When Ca$_{2}$Mg$_{2}$CN$_{4}$ (No. 194) is calculated with hybrid DFT (HSE06), the calculated E$_{g}$^dir is 4.10 eV, the density ρ is 2.68 g/cm^3 and the energy above the lowest-energy combination of other phases is 14 meV per atom.